crystal, system, functional, remark, result
V_O defect in the interface region of Al2O3 on Al0.25Ga0.75N(0001), "0.8 Å into the amorphous Al2O3 from interface 1, the Ga face, (0001), of Al0.25Ga0.75N against Al2O3, at a site bonded to 2 Al + 1 Ga", TASK, one site in one model; a metastable level in HSE06; a nearby site is lower; a lower state of another sort isn't counted; a lower structure may be missing; the same calculation in HSE06 missed its lab check, Fermi level position above the Al0.25Ga0.75N VBM where the stable charge state changes between +2 and +1 1.93 eV
"N vacancy near the Si3N4/Al0.25Ga0.75N interface, polar faces of Al0.25Ga0.75N", "5.8 Å into the Al0.25Ga0.75N from interface 2, the N face, (000-1), of Al0.25Ga0.75N against Si3N4, at a site bonded to 2 Al + 2 Ga", HSE06, one site in one model; this method missed its lab check, "Fermi level position above the Al0.25Ga0.75N VBM where the stable charge state changes between +3 and +2 0.87 eV; energy from the +3/+2 defect transition level up to the Al0.25Ga0.75N CBM 2.85 eV; +3/+2 CTL referenced to the VBM of amorphous Si3N4 0.47 eV; E_c − E(+3/+2), amorphous Si3N4 3.97 eV; Fermi level position above the Al0.25Ga0.75N VBM where the stable charge state changes between +2 and +1 0.91 eV; energy from the +2/+1 defect transition level up to the Al0.25Ga0.75N CBM 2.81 eV"